Calculated properties

formula, functional, remark, result
Ag (001)/matlockite-type LaOBr (001) interface, r2SCAN+rVV10 with HSE06 band edges, -, n-SBH 1.16 eV
cubic CoSi (110) contact to proustite Ag3AsS3 (11-20), r2SCAN+rVV10 with HSE06 band edges, this method failed a lab check: a barrier's change between two metals on one substrate, n-SBH 0.910 eV; p-SBH 0.866 eV
P63/mmc Nb4AlC3(0001) on Cm AlGa3N4(010) [wurtzite (11-20)], r2SCAN+rVV10 with HSE06 band edges, this method failed a lab check: a barrier's change between two metals on one substrate, n-SBH 1.07 eV; p-SBH 2.66 eV
W (110)/ML phosphorene junction, r2SCAN+rVV10 with HSE06 band edges, "the sheet didn't stay whole; this method failed a lab check: a barrier's change between two contacts, against spectra", n-SBH 0.573 eV; p-SBH 0.944 eV